Calculated properties

r²SCAN gives Ti2CoAl3 (space group P4/mmm) (on the lattice of Mn2CoAl3) a ⟨dNN⟩ of 2.521 Å and an average of the 12 shortest interatomic distances from the Ti site of 2.708 Å.
r²SCAN gives PdPb2 (space group I4/mcm) (fixed PdIn2 cell) a ⟨dNN⟩ of 2.846 Å and an average of the 15 shortest interatomic distances from the Pb site of 3.275 Å.
r²SCAN gives Ti3Ni3GeSi2 (space group P-62m) (fixed Ti3Pd3GeSi2 cell) a ⟨dNN⟩ of 2.512 Å and an average of the 12 shortest interatomic distances from the Ni site of 2.792 Å.
r²SCAN gives Mg5CdO6 (space group Amm2) (on the lattice of Mg5ZnO6) a ⟨dNN⟩ of 1.971 Å and an average of the 5 shortest interatomic distances from the Cd site of 2.145 Å.
GGA-PBEsol predicts that Au6Bi3Te2Se (space group Cm) (fixed Au6Sb3Te2Se cell) has a ⟨dNN⟩ of 2.710 Å and an average distance from the Bi site to its first coordination shell of 2.923 Å.
r²SCAN predicts that YNb2Ge2 (space group I4/mmm) (fixed YV2Ge2 cell) has a ⟨dNN⟩ of 2.560 Å and an average of the 8 shortest interatomic distances from the Nb site of 2.666 Å.
GGA-PBEsol predicts that Al3As2Bi (space group P3m1) (fixed Al3As2Sb cell) has a ⟨dNN⟩ of 2.479 Å and an average of the 4 shortest interatomic distances from the Bi site of 2.638 Å.
r²SCAN predicts that Ag4Pt2GaGe (space group P-6m2) (fixed Mg4Pt2GaGe cell) has a ⟨dNN⟩ of 2.673 Å and an average of the 11 shortest interatomic distances from the Ag site of 2.889 Å.
r²SCAN predicts that RbGaH (space group R-3m) (fixed KGaH cell) (remark: doubtful) has a ⟨dNN⟩ of 2.039 Å.
r²SCAN gives Hf2Ru (space group P4/mmm) (fixed Ta2Ru cell) a ⟨dNN⟩ of 2.744 Å and an average of the 8 shortest interatomic distances from the Hf site of 2.809 Å.
r²SCAN predicts that Ca3Mg2Cu2As4 (space group P-3m1) (fixed Sr3Mg2Cu2As4 cell) has a ⟨dNN⟩ of 2.736 Å and an average distance from the Ca site to its first coordination shell of 3.235 Å.
r²SCAN gives CaZnOTe (space group P6_3mc) (fixed SrZnOTe cell) a ⟨dNN⟩ of 2.242 Å and an average of the 3 shortest interatomic distances from the Ca site of 2.457 Å.
r²SCAN predicts that CsKAg2ZrS4 (space group P2) ((010) in-plane biaxial strain of +2.4%, no out-of-plane cell relaxation) has a ⟨dNN⟩ of 2.720 Å, a d_min(S–first shell) of 2.425 Å and a distance from sulfur to the furthest atom in its first coordination sphere of 2.637 Å.
r2SCAN+D3(BJ) predicts that ordered Al2Se1.5S1.5 (space group Cm) (+1% strain along [001], no Poisson relaxation) has a ⟨dNN⟩ of 2.324 Å, a d_min(S–first shell) of 2.201 Å and a distance from sulfur to the furthest atom in its first coordination sphere of 2.376 Å.
r2SCAN+rVV10 gives AlB2N3 (space group Cm) (-3% uniaxial strain along [100], other dimensions held) a ⟨dNN⟩ of 1.532 Å, a d_min(Al–first shell) of 1.820 Å and a distance from aluminum to the furthest atom in its first coordination sphere of 1.884 Å.
r²SCAN gives Cd2Y (space group Fd-3m) (fixed Mg2Y cell) a ⟨dNN⟩ of 3.197 Å and an average of the 6 shortest interatomic distances from the Cd site of 3.023 Å.
GGA-PBEsol gives AuAs (space group Cmcm) (fixed AuSb cell) a ⟨dNN⟩ of 2.614 Å and an average of the 5 shortest interatomic distances from the As site of 2.739 Å.
r2SCAN+rVV10 predicts that Ti3TaSe6Te2 (space group P2/m) (fixed Hf3TaSe6Te2 cell) has a ⟨dNN⟩ of 2.633 Å and an average of the 6 shortest interatomic distances from the Ti site of 2.621 Å.
HSE predicts that ScAl2B2N5 (space group Imm2) (fixed GaAl2B2N5 cell) has a ⟨dNN⟩ of 1.681 Å and an average of the 4 shortest interatomic distances from the Sc site of 2.015 Å.
r²SCAN gives LaScO3 (space group R3c) (fixed YScO3 cell) a ⟨dNN⟩ of 2.093 Å and an average of the 6 shortest interatomic distances from the La site of 2.497 Å.
r²SCAN predicts that Al2CS (space group P-4m2) (applied [001]–[110] shear of +6.75%) has a ⟨dNN⟩ of 2.050 Å, a d_min(S–first shell) of 2.309 Å and a distance from sulfur to the furthest atom in its first coordination sphere of 2.390 Å.
HSE gives K2TeBr6 (space group I4/m) (fixed Rb2TeBr6 cell) a ⟨dNN⟩ of 2.881 Å and an average of the 12 shortest interatomic distances from the K site of 3.919 Å.
HSE gives CsAg2Br3 (space group Immm) (fixed CsAg2Cl3 cell) a ⟨dNN⟩ of 2.805 Å and an average distance from the Br site to its first coordination shell of 2.744 Å.
r²SCAN predicts that Sc2InGaN4 (space group P2/m) ((001) in-plane biaxial strain of +2.4%, no out-of-plane cell relaxation) has a ⟨dNN⟩ of 2.260 Å, a d_min(Sc–first shell) of 2.243 Å and a distance from scandium to the furthest atom in its first coordination sphere of 2.305 Å.
GGA-PBEsol predicts that VMoN2 (space group Pnnm) (on the lattice of NbMoN2) has a ⟨dNN⟩ of 2.172 Å and an average of the 6 shortest interatomic distances from the V site of 2.183 Å.
r²SCAN gives SrTa2O6 (space group C2/m) (applied [100]–[010] shear of +1.2%) a ⟨dNN⟩ of 1.945 Å, a d_min(Ta–first shell) of 1.818 Å and a distance from tantalum to the furthest atom in its first coordination sphere of 2.222 Å.
GGA-PBEsol predicts that VO2 (space group Pnnm) (fixed MnO2 cell) has a ⟨dNN⟩ of 1.854 Å and an average of the 6 shortest interatomic distances from the V site of 1.876 Å.
r²SCAN predicts that MgGa2GeO6 (space group R3) (fixed MgGa2SnO6 cell) has a ⟨dNN⟩ of 1.954 Å and an average of the 6 shortest interatomic distances from the Ge site of 1.942 Å.
r²SCAN gives Sr2PbO4 (space group P21/m) (on the lattice of Sr2GeO4) a ⟨dNN⟩ of 2.113 Å and an average of the 4 shortest interatomic distances from the Pb site of 2.027 Å.
r²SCAN gives Ca3Cd2Cu2As4 (space group P-3m1) (-2.25% biaxial strain in the (11-20) plane, other dimensions held) a ⟨dNN⟩ of 2.645 Å, a d_min(Cd–first shell) of 2.624 Å and a distance from cadmium to the furthest atom in its first coordination sphere of 3.076 Å.
r²SCAN gives CaLaPdAu (space group Amm2) (fixed CaLaPdCu cell) a ⟨dNN⟩ of 2.957 Å and an average of the 9 shortest interatomic distances from the Au site of 3.041 Å.
r²SCAN gives Ti2Pt2PbSi (space group R3m) (on the lattice of Ti2Pt2GeSi) a ⟨dNN⟩ of 2.469 Å and an average of the 4 shortest interatomic distances from the Pb site of 2.643 Å.